First-principles data

Crystal & Case & Functional & Remark & Elastic stiffness constant C$_{11}$ [GPa] & Elastic stiffness constant C$_{12}$ [GPa] & Elastic stiffness constant C$_{13}$ [GPa] & Elastic stiffness constant C$_{33}$ [GPa] & Elastic stiffness constant C$_{44}$ [GPa] \\
\hline
wurtzite Al0.67Sc0.33N with Gd on 12.5% of the cation sites & stress-free, one quasi-random Al26Sc16Gd6N48 cell, single domain & GGA-PBEsol & not checked against measurements & 248 & 144 & 127 & 171 & 89 \\